When a surface Ru atom (bonded to O and 9 Ru, and to Ge of the adsorbate; 1.1 Å below the adsorbate-free surface's top heavy atom) beside reacted GeH4 (split into GeH3 (on Ru) and H (on Ru)) on Ru(0001) with a quarter monolayer of atomic oxygen adsorbed at hcp hollows in a (2×2) arrangement (coverage 0.99 per nm²) is calculated with PBEsol ΔSCF on r²SCAN+rVV10 geometries (remark: its lab check passed, but had no case like this; other products may be lower), the core-level Ru 3d5/2 binding energy (from the Fermi level, calibrated to one measured line) is 280.01 eV and the core-level Ru 3d5/2 binding-energy shift (relative to the substrate's own line) is 0.02 eV.

We ran PBEsol ΔSCF on r²SCAN+rVV10 geometries on a Ru atom (in C8H10O2Ru; bonded to 6 C, and to 2 Al of the surface) of reacted tricarbonyl(2,3-dimethylbutadiene)ruthenium (split into C8H10O2Ru (on Al and Ru) and CO (on Ru)) on pristine RuAl(110) (coverage 1.00 per nm²) (remark: its lab check passed, but had no case like this; its calibration, in a metal, may not carry over; other products may be lower; less sure for a transition metal in a compound) and found that its core-level Ru 3d5/2 binding energy (from the Fermi level, calibrated to one measured line) is 279.72 eV.